DFT results

Ti6RuCu5 in Cmm2
functional: DFT-LDA
remark: doubtful: it includes the strain energy of another functional's geometry
formation energy: -0.1 eV per atom

Ta3TiRu2Rh2Co4Al4 in Fmm2
functional: GGA-PBEsol
formation energy: -0.6 eV per atom

Zr2GaSeS3 in C2/m
functional: PET-OMat-S (machine-learned potential)
formation energy: -1.3 eV per atom

Y8GaSe4S3 in R-3m
functional: r²SCAN
formation energy: -2.0 eV per atom